DFT results

Formula; Space group; Case; Functional; Remark; Result
Zn4As3P5; P1; -; DFT (r2SCAN); -; mean atomic volume 21 A^3/atom
PbSn4S2Te3; I4/mmm, no. 139; -; HSEsol; -; mean atomic volume 29 A^3/atom
KAgRuCl6; P312; -; MACE-MPA-0 (machine-learned potential); -; B0 12 GPa
In4Al3N7; R3m, no. 160; -; r2SCAN+rVV10; -; average electron effective mass 0.19 m_e
ordered GaTe0.5Se0.5; P-6m2, no. 187; ordering with P-6m2 symmetry, 0% of pairs unlike; rev-vdW-DF2; -; ΔE relative to the P-6m2 ordered structure (33% unlike pairs) 0.749 meV per atom
ordered Mg0.5Cd0.5SnO2; Pmm2, no. 25; -; rev-vdW-DF2; -; formation energy per atom -1.5 eV/atom
Sn5CdTe6; C2/m, no. 12; uniaxial strain ε = +1% along [010]; DFT (r2SCAN); -; mean atomic volume 32 A^3/atom
Cs3RhF6; R-3, no. 148; -; BLYP; doubtful: it includes the strain energy of another functional's geometry; E − E(C2/m) -0.11 meV per atom